Calculated properties

When 2H-MoS2:Ti (P63/mmc, 12.5% Mo-site substitution, [Ti] = 2.3×10²¹ cm⁻³) (bulk layered structure, periodically repeated neutral impurities, r2SCAN+rVV10 lattice of the pure host, spin-orbit coupling not included) is calculated with HSE06 on r2SCAN+rVV10 geometries (remark: not checked against measurements; its carriers are neither clearly free nor bound), the theoretical gap between the doped cell's filled and empty bands (at the sampled k-points) is 0.175 eV. We ran HSE06 on r2SCAN geometries on Te-substituted 4H-SiC (P63mc, 6.25% of Si atoms replaced, dopant density 3.0×10²¹ cm⁻³) (periodically repeated neutral dopants, k site coordinated by 4 C, r2SCAN lattice constants of the pristine host, site symmetry m, no SOC) (remark: not checked against measurements; a negative gap means that bands overlap; its carriers are neither clearly free nor bound) and found that its theoretical gap between the doped cell's filled and empty bands (at the sampled k-points) is -0.250 eV. We ran HSE06 on r2SCAN geometries on 4H-SiC:Be (P63mc, 1.56% of C sites, [Be] = 7.6×10²⁰ cm⁻³) (r2SCAN cell dimensions of the dopant-free crystal, periodic neutral dopants, k site 4-fold coordinated by Si, local point group 3m, spin-orbit effects excluded) (remark: not checked against measurements; another form is close in energy, and other methods may prefer it) and found that its theoretical gap between the doped cell's filled and empty bands (at the sampled k-points) is 0.775 eV. We ran r2SCAN on r2SCAN+rVV10 geometries on Hf-doped 2H-MoS2 (P63/mmc) with 4.17% of Mo sites substituted (7.7×10²⁰ cm⁻³) (bulk layered structure, periodically repeated neutral impurities, r2SCAN+rVV10 lattice of the pure host, spin-orbit coupling not included) (remark: not checked against measurements; its carriers just fill a band of the ordered array, and might be free in a random alloy) and found that its theoretical gap between the doped cell's filled and empty bands (at the sampled k-points) is 0.158 eV. When rhombohedral InGaZnO4 (R3m) with Sn substituting for 25% of the Zn (3.1×10²¹ dopants per cm³) (non-SOC calculation, crystal with distinct Ga and Zn layers, ordered array of charge-neutral dopants, local symmetry Cs, undoped lattice constants from r2SCAN) is calculated with HSE06 on r2SCAN geometries (remark: not checked against measurements; the host is distorted throughout the cell; another form is close in energy, and other methods may prefer it), the theoretical gap between the doped cell's filled and empty bands (at the sampled k-points) is 1.327 eV.